Computed values

DFT-r2SCAN run on La₂Zr₂O₅Te₂(101) surface in I4/mmm, d_slab = 12.2 Å finished: E_surf = 0.8 J/m2
HSEsol run on IrSn₄(100) surface in P4/nbm, d_slab = 9.5 Å (remark: doubtful: it includes the strain energy of another functional's geometry) finished: E_surf = 1.2 J/m2
DFT-PBEsol run on Ca₃ZnAl₃Sn₂(10-10) surface in P-62m, d_slab = 18.8 Å finished: E_surf = 0.9 J/m2
MS-PBEl run on Ti₈AlSb₂(110) surface in C2/m, d_slab = 11.8 Å (remark: doubtful: it includes the strain energy of another functional's geometry) finished: E_surf = 1.9 J/m2
MACE-MPA-0 (machine-learned potential) run on Sr₂In₂Al(100) surface in C2/m, d_slab = 10.4 Å finished: E_surf = 0.7 J/m2
MACE-MPA-0 (machine-learned potential) run on NpOS in P4/nmm, (100) surface, 9.4 Å film finished: E_surf = 0.9 J/m2
r²SCAN+SOC run on CeRu2P2 in I4/mmm, (100) surface, 8.0 Å film (remark: doubtful: it includes the strain energy of another functional's geometry) finished: E_surf = 1.6 J/m2
DFT-r2SCAN run on BaSr₃Pd(110) surface in Cmc2₁, d_slab = 14.8 Å (remark: doubtful: it includes the strain energy of another functional's geometry) finished: E_surf = 0.5 J/m2
r²SCAN+D3(BJ) run on Ta₃W₂C₅(010) surface in Immm, d_slab = 8.8 Å (remark: doubtful: it includes the strain energy of another functional's geometry) finished: E_surf = 1.8 J/m2
DFT-PBEsol run on Cr2AlB2 in Cmmm, (100) surface, 7.3 Å film finished: E_surf = 3.7 J/m2
PET-MAD-S 1.6 (machine-learned potential) run on Zr₂S(11-20) surface in P-3m1, d_slab = 10.6 Å finished: E_surf = 1.8 J/m2
DFT-r2SCAN run on RuPt₅Pd₄(110) surface in P4/mmm, d_slab = 7.7 Å finished: E_surf = 2.1 J/m2
DFT-PBEsol run on SrY3In2 in Pmc21, (110) surface, 9.3 Å film finished: E_surf = 1.1 J/m2
DFT-PBEsol run on ErCu₂In(110) surface in Fm-3m, d_slab = 6.9 Å finished: E_surf = 1.2 J/m2
DFT-PBEsol run on Ga₃Al₂P₃Sb₂(11-20) surface in R3m, d_slab = 6.1 Å finished: E_surf = 0.7 J/m2
rMS-RPBEl run on La₆AlSb₂(10-10) surface in P-62m, d_slab = 22.0 Å (remark: doubtful: it includes the strain energy of another functional's geometry) finished: E_surf = 0.7 J/m2
DFT-PBEsol run on AgSbSe in Pnma, (010) surface, 4.3 Å film finished: E_surf = 0.3 J/m2
DFT-PBEsol run on Ca₂RhIn₃(10-10) surface in P6₃/mmc, d_slab = 15.3 Å finished: E_surf = 0.8 J/m2
DFT-r2SCAN run on ZrVAg(110) surface in P4/nmm, d_slab = 8.6 Å finished: E_surf = 1.7 J/m2
DFT-PBEsol run on TiPdP(001) surface in Pnma, d_slab = 14.6 Å finished: E_surf = 1.9 J/m2
PBEsol+D3 run on BaMgO₂(100) surface in P4/nmm, d_slab = 11.8 Å (remark: doubtful: it includes the strain energy of another functional's geometry) finished: E_surf = 1.1 J/m2
DFT-r2SCAN run on Nb4Ru5Ir in P-1, (100) surface, 8.9 Å film finished: E_surf = 2.5 J/m2
DFT-HSE06 run on Nb₂B₃(001) surface in Cmcm, d_slab = 9.3 Å (remark: doubtful: it includes the strain energy of another functional's geometry) finished: E_surf = 3.3 J/m2
DFT-HSE06 run on Co2AgCu in R3m, (11-20) surface, 3.9 Å film (remark: doubtful: it includes the strain energy of another functional's geometry) finished: E_surf = 1.2 J/m2
WC run on Pb3S2I2 in C2/m, (001) surface, 16.2 Å film (remark: doubtful: it includes the strain energy of another functional's geometry) finished: E_surf = 0.0 J/m2
DFT-PBEsol run on CaAuCuGe₂(100) surface in I-4m2, d_slab = 4.2 Å finished: E_surf = 0.9 J/m2
DFT-r2SCAN run on CaMgGa₃(100) surface in I-4m2, d_slab = 6.3 Å (remark: doubtful: the cells may differ in a second way, such as a distortion that only some of them made, so their differences needn't come from the stated change) finished: E_surf = 1.0 J/m2
optB88-vdW run on Mg3RhPt2 in P-3m1, (10-10) surface, 7.6 Å film (remark: doubtful: it includes the strain energy of another functional's geometry) finished: E_surf = 1.8 J/m2
PET-OMat-S (machine-learned potential) run on Ni₈InSn₂(001) surface in Immm, d_slab = 5.5 Å finished: E_surf = 1.8 J/m2
LDA+U run on PbCuF4 in C2/m, (010) surface, 11.5 Å film (remark: doubtful: it includes the strain energy of another functional's geometry) finished: E_surf = 0.5 J/m2
DFT-r2SCAN run on MgYPd in Pnma, (001) surface, 8.6 Å film finished: E_surf = 1.2 J/m2
DFT-r2SCAN run on Nb₄CrN₅(110) surface in I4/m, d_slab = 9.7 Å finished: E_surf = 2.1 J/m2